Q: What does r²SCAN+rVV10 shifted to the HSE06 gap give for hydromagnesite (Mg5(CO3)4(OH)2·4H2O)?
A: The index of refraction at 21° to the a-axis for a wavelength of 589 nm is 1.53, the RI at 589 nm (45° from the c axis) is 1.55 and the n_b(589 nm) is 1.56.
As measured, it has a refractive index of 1.527 (hydromagnesite, single crystal, at 589 nm).